Calculated properties

- monoclinic Ti10AuSb5 in C2, neutral Sb-site vacancy (next to 10 Ti), vs. pure elements, 32 atoms/cell: AM05 (remark: doubtful: it includes the strain energy of another functional's geometry) defect formation energy 4.5 eV
- rhombohedral V3AgS6 in R-3: r2SCAN (remark: without LO-TO splitting) top optical phonon 442 cm-1